DFT results

| formula | system | functional | remark | Fermi level position above the In0.5Ga0.5As VBM where the stable charge state changes between +3 and +2 [eV] |
|---|---|---|---|---|
| missing As atom near the interface of Al2O3 on In0.5Ga0.5As(001) terminated by cations | depth 2.0 Å into In0.5Ga0.5As from interface 1 (top cation-terminated In0.5Ga0.5As(001)/Al2O3 interface), bonded to 2 Ga and 2 In | TASK | one site in one model; one charge is only metastable; the same calculation in HSE06 missed its lab check | -0.17 |